DFT results

[r²SCAN+rVV10] CeCoC2 (cerium cobalt carbide) in Cc: calculated band gap = 0.00 eV